Computed values

wurtzite GaN (P63mc), Au on Ga's site, charge 0, spin 1, about Cs symmetry, nucleus: Ga with 4 N at 1.93 to 1.96 Å, 3.12 Å from the atom with the most spin, mean of 2 alike by r²SCAN on HSE06 geometries (remark: the ground state is unsure; rough, as it's sensitive to the k-mesh; the isotropic part lacks core polarization; in a test radical the isotropic part was over 25% off the all-electron value) => isotropic ⁶⁹Ga hyperfine coupling a -9.51 MHz, axial ⁶⁹Ga hyperfine coupling b (A∥ = a + 2b) 1.32 MHz
beta-Ga2O3 (C2/m), C on O's site next to Ge on Ga's site, charge 0, spin 1/2, on the Ga site with 4 O at a mean 1.84 Å and the O site with 3 Ga at a mean 1.87 Å, about C1 symmetry, nucleus: Ga with 1 C at 1.93 Å and 5 O at 1.97 to 2.20 Å, 1.93 Å from the atom with the most spin by HSE06 (remark: the isotropic part lacks core polarization) => isotropic ⁶⁹Ga hyperfine coupling a -192 MHz, axial ⁶⁹Ga hyperfine coupling b (A∥ = a + 2b) 4.68 MHz